Calculated properties

amorphous InGaZnO4 (cooled at 270 K/ps), O atom (neighbours Zn at 1.91 Å (which has 4 O), Zn at 1.92 Å (5 O), In at 2.03 Å (5 O)), defect-free, quenched sample 3, 1 eV broadening, energy scale calibrated to ZnO's measured peak by r²SCAN with a full core hole (remark: such values missed their lab check; a learned potential made the glass) => onset of the O K-edge absorption (where the cross-section reaches 0.25 Mb) 531.30 eV, centroid of the O K-edge absorption (over 528 to 548 eV) 538.58 eV, peak energy of the O K-edge absorption (1st of 4 peaks) 534.1 eV, peak energy of the O K-edge absorption (2nd of 4 peaks) 537.1 eV, peak energy of the O K-edge absorption (3rd of 4 peaks) 539.8 eV, peak energy of the O K-edge absorption (4th of 4 peaks) 543.3 eV
a-In–Ga–Zn–O with cation ratio In:Ga:Zn = 2:1:2, O atom (neighbours Zn at 1.93 Å (which has 4 O), In at 2.07 Å (4 O), Zn at 2.14 Å (5 O), In at 2.55 Å (5 O)), defect-free, quenched sample 1, rearranged to a lower form, 1 eV broadening, energy scale calibrated to ZnO's measured peak by LAK with a full core hole on r²SCAN geometries (remark: such values missed their lab check; a learned potential made the glass) => onset of the O K-edge absorption (where the cross-section reaches 0.25 Mb) 531.26 eV, centroid of the O K-edge absorption (over 528 to 548 eV) 537.99 eV, peak energy of the O K-edge absorption (1st of 3 peaks) 533.0 eV, peak energy of the O K-edge absorption (2nd of 3 peaks) 537.3 eV, peak energy of the O K-edge absorption (3rd of 3 peaks) 544.0 eV